Calculated properties

a-Ga-Zn-O (cation ratio Ga:Zn = 1:1), Ga atom (bonded to 4 O; 3.41 Å from the defect) at interstitial H (charge -1; as a hydroxyl; nearest metals Zn at 2.5 Å, Zn at 2.6 Å, Zn at 3.0 Å, Ga at 3.0 Å and Zn at 3.2 Å) by DFT-r2SCAN (remark: such values missed their lab check; a learned potential made the glass; metals trap two of the electrons; the sign means little, as η is near 1) -> gallium-71 quadrupolar coupling C_Q -8.8 MHz, quadrupolar asymmetry parameter ηQ 0.99
interstitial H near the interface of Al2SiO5 on GaN(0001), 1.8 Å into the amorphous Al2SiO5 from interface 1, the Ga face, (0001), of GaN against Al2SiO5, bonded to 1 O at charge +1, bonded to 1 Si at charge -1 by DFT-r2SCAN (remark: one site in one model; one charge is only metastable; the H stays a proton, with its electrons on the stack's own atoms; its depth differs with its charge; the same calculation in HSE06 missed its lab check) -> ε(+1/0) − E_VBM, GaN 3.93 eV
amorphous In-Zn oxide (In:Zn = 1:3), In atom (bonded to 4 O; to 5 O without the defect; 3.31 Å from the defect) at interstitial H (charge +1; as a hydroxyl; nearest metals Zn at 2.3 Å, Zn at 2.4 Å, Zn at 2.5 Å, Zn at 2.8 Å and In at 3.3 Å) by DFT-r2SCAN (remark: such values missed their lab check, which had only other elements; a learned potential made the glass; includes a lasting rearrangement of the glass) -> C_Q (e²qQ/h) of ¹¹⁵In -241 MHz, quadrupolar asymmetry parameter ηQ 0.80
HfZrO4 [Pc], La_Hf-W_Hf pair, +1 charge state, polar o-phase, Hf and Zr ordered on alternate (001) planes by DFT-r2SCAN (remark: such values missed their lab check, which had only other elements) -> Zr 3d initial-state CLS (binding-energy scale, perfect-crystal reference) of one atom at a distance of 4.6 Å from the defect centre 0.23 eV
single adatom of Mn at a step of type A (square microfacet) on Au(111) by DFT-PBEsol (remark: the same calculation in r2SCAN+rVV10 missed its lab check on metal adatoms) -> atomic adsorption energy at the ascending step edge, relative to the free atom (negative if bound) -3.927 eV
4H-SiC [P63mc], As on Si's site next to vanadium (V, which isn't a vacancy) on Si's site, 4H polytype, charge 0, spin 1, on the hexagonal site of Si and the quasi-cubic site of Si, about Cs symmetry, nucleus: Si with 4 C at 1.85 to 1.91 Å, 3.01 Å from the atom with the most spin by DD-PBE0 on HSE06 geometries -> integrated spin magnetization in the atom's Voronoi volume 0.009 electrons
Al(C2H5)I2* dissociating to Al(C2H5)I* + I* on Al/Cu-terminated η2-CuAl(001) (b < c < a) by harmonic transition-state theory on r2SCAN+rVV10//rev-vdW-DF2 (remark: the same calculation in rev-vdW-DF2 missed its lab check on barriers) -> log10 kf(200 °C) in s⁻¹ 8.7, log10 kf(300 °C) in s⁻¹ 9.4, log10 kf(400 °C) in s⁻¹ 9.8, log10 of the reverse reaction rate per site in s⁻¹ at unit coverages and 300 °C 10.9, log10 γ at 300 °C, γ = reaction probability per gas-surface collision 0.0
decomposition of chemisorbed or physisorbed CH3C(C)C(C)CH2 to surface-bound CH2C(C)C(C)CH2 and H on Al/Ru-terminated RuAl(110) by RPBE//rev-vdW-DF2 (remark: not checked against measurements) -> reaction energy relative to isolated adsorbed species, without coadsorbate interactions 0.02 eV
reaction MoH2Cp2* → MoH2(cyclo[CCHCHCHCH])(Cp)* + H* on Mo/Si-terminated tetragonal MoSi2(110) by optB88-vdW//rev-vdW-DF2 (remark: this method puts whole depositions too far uphill; an adsorbate's ring lies on the surface, and has nearly left its metal) -> reaction energy relative to isolated adsorbed species, without coadsorbate interactions -0.66 eV
cyclo[C(O)CHCH2CHCHCHCHCH]* → cyclo[CCHCH2CHCHCHCHCH]* + O* on Rh(100) by harmonic transition-state theory on r2SCAN+rVV10//rev-vdW-DF2 (remark: the same calculation in rev-vdW-DF2 missed its lab check on barriers) -> log10 kf(200 °C) in s⁻¹ -2.3, log10 kf(300 °C) in s⁻¹ 0.5, log10 kf(400 °C) in s⁻¹ 2.4, log10 of the reverse reaction rate per site in s⁻¹ at unit coverages and 300 °C 2.6
a-In-Ga-O (cation ratio In:Ga = 2:1), O atom (of a hydroxyl; neighbours In at 2.22 Å (which has 5 O), Ga at 2.22 Å (6 O), In at 2.43 Å (6 O); H at 0.971 Å; 0.97 Å from the defect) at interstitial H (charge +1; as a hydroxyl; nearest metals In at 2.6 Å, Ga at 2.6 Å, In at 2.7 Å, In at 2.8 Å and In at 3.5 Å), spectrum broadened by 1 eV, photon energies calibrated using the experimental ZnO peak by r2SCAN with a full core hole (remark: not checked against measurements; a learned potential made the glass) -> oxygen K-shell absorption cross-section σ at the spectrum's only peak 1.54 Mb
a-Ga-Zn-O (cation ratio Ga:Zn = 2:1), O atom (neighbours Ga at 1.83 Å (which has 4 O), Ga at 1.88 Å (4 O), Zn at 2.06 Å (4 O); 2.06 Å from the defect) at an O vacancy (charge +2; the missing O was bonded to 3 Ga; nearest metals Ga at 2.1 Å, Ga at 2.1 Å, Ga at 2.6 Å, Ga at 2.8 Å and Zn at 2.9 Å) by HSE06 on r2SCAN geometries (remark: such values missed their lab check; a learned potential made the glass) -> electric quadrupole coupling constant C_Q of the O-17 nucleus 6.45 MHz, quadrupolar asymmetry parameter ηQ 0.53
a-In-Ga-O (cation ratio In:Ga = 1:1), O atom (bonded to 1 In and 2 Ga; 2.68 Å from the defect) at an O vacancy holding one H (charge -1; as H on metal; the missing O was bonded to 1 In and 3 Ga; nearest metals In at 1.5 Å, Ga at 1.7 Å, Ga at 2.1 Å, Ga at 2.7 Å and Ga at 3.0 Å) by HSE06 on r2SCAN geometries (remark: such values missed their lab check; a learned potential made the glass; metals trap two of the electrons, and in HSE06 such forms are almost never as stable as charge +1; includes a lasting rearrangement of the glass) -> electric quadrupole coupling constant C_Q of the O-17 nucleus 5.21 MHz
reaction Ir(EtCp)(chd)* → Ir(chd)* + (EtCp)* on Ir(211) precovered with 7.7 NH per nm², 1.82 nm² cell, chd: 1,3-cyclohexadiene by harmonic transition-state theory on rev-vdW-DF2 (remark: this method missed its lab check on clean surfaces' barriers; may be too fast, as any rise to the separated fragments isn't counted) -> common logarithm of the reaction probability per surface collision from the gas phase at 300 °C, layer blocking not included 0.0
O monovacancy close to the am-SiO2/beta-Ga2O3(-201) heterointerface, at a depth of 1.3 Å in amorphous SiO2 from interface 2, 2-fold coordinated by Si by TASK (remark: one site in one model; a metastable level in HSE06; the same calculation in HSE06 missed its lab check) -> defect transition energy (+2/+1) measured upward from the top of the β-Ga2O3 valence band 3.05 eV, defect transition energy (+1/0) measured upward from the top of the β-Ga2O3 valence band 1.69 eV
Ti_i in amorphous HfAl2O5, defect charge +4, ensemble average over cells by HSE06 on r2SCAN geometries (remark: not checked against measurements; a learned potential made the glass; a lower path may be missing) -> Em (10 Å, from lowest-energy site) 4.99 eV